DFT results

1. orthorhombic Ag5Ni (Cmmm, No. 65): DFT (r2SCAN) E_f 0.14 eV/atom
2. orthorhombic HfO2Se2Zr (Pmm2, No. 25), at a pressure of 4 GPa: rSCAN mean atomic volume 19.1 Å^3/atom